{"compound": "a free-standing (101) film of 6 cation layers cut from anatase (I41/amd) TiO2", "system": "2×1 cell, bare, doped with 1 Hf for Ti per 39 Å² cell, dopants in the second cation layer", "method": "r²SCAN+rVV10", "remark": "not checked against measurements", "solution energy (taking up monoclinic HfO2 and giving off rutile TiO2) [eV per Hf]": 0.495, "vacuum-level offset of the doped film minus that of the undoped film (dopant-side face relative to the opposite face) [eV]": 0.10}
{"compound": "free-standing (001) slab of monoclinic (P21/c) ZrO2 with 6 cation layers", "system": "2×1, bare, 1 Hf for Zr per cell (54 Å²), dopants in the middle layers of the film", "method": "one-shot HSE06 on r²SCAN+rVV10 orbitals and geometries", "remark": "not checked against measurements", "solution energy (taking up monoclinic HfO2 and giving off monoclinic ZrO2) [eV per Hf]": 0.020}